Simulation summary

## bare Mo(110), C atom (in C5H15N2Si; bonded to 3 H and N; C-N 1.45 Å; one of 2 alike) of reacted SiMe2(NMe2)2 (split into C5H15N2Si (on Mo) and CH3 (on Mo)), coverage 0.89 per nm²
PBEsol ΔSCF on r2SCAN+rVV10 geometries results
remark: not checked against measurements; other products may be lower
work-function-corrected C 1s BE shift (adsorbate-free surface Φ added) relative to C bonded to 3 H and N in gas-phase Me2Si(NMe2)2: -0.90 eV